We ran r²SCAN on Mn2Pt5Zn (space group Pbam, #55) and found that its site moments (Mn) is 4.05 μB and its site moments (Zn) is -0.04 μB. When CrP3O9 (chromium metaphosphate) (space group Cc, #9) is calculated with r2SCAN+U, the bulk over shear modulus is 1.27, the longitudinal sound speed is 6.78 km/s, the transverse sound speed is 4.20 km/s, the mean sound speed is 4.64 km/s, the Debye temperature is 600 K and the minimum lattice thermal conductivity is 1.6 W/(m K). When V2CrPt9 (space group P4/mmm, #123) is calculated with r²SCAN, the magnetisation is 0.36 T and the spin polarisation at Fermi level is 51 %. When Eu2(AsO4)(CO3) (space group P-1, #2) is calculated with r²SCAN, the magnetisation is 1.07 T and the spin polarisation at Fermi level is 100 %.